Computed values

Compound & Symmetry & System & Theory & Remark & Result \\
\hline
a-HfO$_{2}$ (6.7 OH/nm²) & - & reaction O-H* + HfCp2Me2 → O-Hf(C5H5)Me2* + CpH (HfCp2Me2 = bis(cyclopentadienyl)dimethylhafnium) at a full inhibitor layer of (dimethylamino)trimethylsilane (bound by SiMe3(NMe2) + H* → SiC3H9* + C2H7N; 2.5 per nm²), less one molecule per cell,, 1.19 nm² cell & ωB97M-V//r²SCAN+rVV10 & not checked against measurements; from a constrained structure, not a true saddle; one patch of a glass that a learned potential made & transition-state energy relative to the separated reactants 1.28 eV; reaction barrier from the adsorbed state 2.52 eV; ΔE$_{TS}$, inhibited minus uninhibited surface, each at its best site 1.23 eV \\
the reaction Ru(CH3C(CH2)CHC(CH2)CH2)(EtCp)* → Ru(EtCp)* + CH3C(CH2)CHC(CH2)CH2* on Ru(10-15) & - & - & RPBE//rev-vdW-DF2 & - & intrinsic activation energy of the surface step, from the adsorbed reactant 0.15 eV \\
InGaZnO$_{4}$ (amorphous) & - & O atom (bonded to 2 In and 1 Ga; 2.80 Å from the defect) at an O vacancy (charge 0; the missing O was bonded to 2 In and 1 Ga; nearest metals In at 1.9 Å, In at 1.9 Å, Ga at 3.0 Å, In at 3.1 Å and Ga at 3.5 Å) & HSE06 on r²SCAN geometries & such values missed their lab check; a learned potential made the glass & ¹⁷O quadrupolar coupling constant C_Q 4.99 MHz \\
amorphous In-Ga-Zn-O (In:Ga:Zn = 1:1:4) & - & O atom (bonded to 1 In and 2 Ga; 3.18 Å from the defect) at an O vacancy (charge +2; the missing O was bonded to 1 In, 1 Ga and 1 Zn; nearest metals In at 2.3 Å, Zn at 2.5 Å, Ga at 2.7 Å, In at 3.4 Å and In at 3.5 Å) & DFT (r2SCAN) & not checked against measurements; a learned potential made the glass; without the cell's charged background, about 0.2 eV higher per unit of positive charge; with the core hole its sign may differ & initial-state O 1s core-level binding energy shift relative to the O average in the defect-free film 0.30 eV; O 1s binding energy shift without final-state effects, relative to the same atom in the absence of the defect 0.00 eV \\
first intermediate in the aqueous cleavage of the Si-Si bond of SiH3-SiH3 (a cluster model of silicon) by F⁻ with NH4⁺ & - & 3 further explicit waters, etchant at 1 mol/L, its parts already together, associative path; at this point: adduct & ωB97M-V/SMD//B3LYP-D4 & - & Wiberg bond order (WBO) of the silicon–silicon bond to the leaving group 0.98; IAO charge on the central Si atom 0.54 e; IAO atomic charge on the departing Si atom 0.34 e; Si-F WBO (newly formed bond) 0.24 \\
β-Si3N4 & P63/m & Rh on Si's site, in its lowest form at each charge & DD-r²SCAN & not checked against measurements & lowest of the three principal elastic dipole components, charge +1, Fermi level pinned to the VBM (positive = lattice dilation) 4.1 eV; intermediate principal value of the elastic dipole tensor (positive = expansive) for charge state +1, Fermi level at the VBM 11.2 eV; elastic dipole tensor, max. principal value (q = +1, E$_{F}$ at VBM, > 0 for expansion) 11.8 eV \\
3-hexyne adsorbed on amorphous SiO2 with 4.1 OH per nm² & - & coverage 0.69 per nm², intact & RPBE-D3//r²SCAN+rVV10 & the same calculation in r2SCAN+rVV10 missed its lab check; one small patch, and a learned potential made the glass; the surface is metastable, as it has a lower form & binding energy to the surface (negative if bound) -0.90 eV \\
RP-phase Sr$_{2}$TiO$_{4}$ with 4 Ba_Sr per 4 f.u. & - & lowest arrangement found, stress-free, space group P4/nmm, the ideal Ruddlesden-Popper cell's axes a ≤ b & PBEsol on r²SCAN+rVV10 geometries & not checked against measurements & a-axis Born effective charge averaged over the Ba atoms 2.73 e; mean barium dynamical effective charge along the b axis 2.73 e; ⟨Z*$_{cc}$⟩ of Ba 2.77 e; a-axis Born effective charge averaged over the Sr atoms 2.36 e; mean strontium dynamical effective charge along the b axis 2.36 e; ⟨Z*$_{cc}$⟩ of Sr 2.79 e \\
monoclinic (P21/c) HfO2 with In on 6.25% of the cation sites and compensating vacancies on 1.56% of the O sites & - & clamped to the polar phase's (111) plane at +2% biaxial strain, in its own lowest orientation, one quasi-random Hf30In2O63 cell & r²SCAN+rVV10 & - & cell volume per cation 33.33 Å3; σ$_{∥}$ (mean in-plane stress, tensile positive) -2.6 GPa \\
gas-phase dissociative electron attachment e⁻ + RuCpH(CO) → RuH(CO)⁻ + Cp & - & - & B2GP-PLYP-D3(BJ)//ωB97X-D3(BJ) & not checked against measurements; a ground state's spin is unsure; spin-contaminated & thermodynamic threshold energy at 0 K 2.99 eV \\
cubic Y2O3 & Ia-3 & Pd on Y's site, on the 8a site with 6 O neighbours at a mean 2.28 Å & DFT (r2SCAN) & the spin is unsure & number of unpaired electrons (q = +1) 0.0; number of unpaired electrons (q = 0) 1; number of unpaired electrons (q = -1) 2; number of unpaired electrons (q = -2) 1; number of unpaired electrons (q = -3) 0.0; Pd local moment for q = 0 (PAW sphere) 0.63 μB \\
reaction Mo(EtCp)* + O* → Mo(cyclo[C(CH2CH2)CHCHCHCH])* + OH* on Mo(110) & - & - & harmonic transition-state theory on rev-vdW-DF2 & this method missed its lab check on barriers & log10 of the forward rate constant in s⁻¹ at 200 °C, per site at unit coverages -6.6; log10 of the forward rate constant in s⁻¹ at 300 °C, per site at unit coverages -3.3; log10 of the forward rate constant in s⁻¹ at 400 °C, per site at unit coverages -1.0; common logarithm of the rate constant of the back reaction in s⁻¹ per site, at 300 °C and unit coverages 2.7 \\